Task: estimate the hybrid DFT (HSE06) result for MoCu₂Al (P4/mmm, no. 123) (remark: without LO-TO splitting).
Answer: top zone-centre optical mode 375 cm^-1

Task: estimate the HISS result for NiAs-type titanium monoselenide (P6₃/mmc, no. 194) ((11-20) biaxial strain, ε = -2%) (remark: without LO-TO splitting).
Answer: top zone-centre optical mode 314 cm^-1

Task: estimate the PET-MAD-S 1.6 (machine-learned potential) result for BeMgSi₂P₄ (I-4, no. 82) (remark: without LO-TO splitting).
Answer: top zone-centre optical mode 521 cm^-1

Task: estimate the CHGNet 0.3.0 (machine-learned potential) result for Pt2Te (P63/mmc) (remark: without LO-TO splitting).
Answer: top zone-centre optical mode 163 cm^-1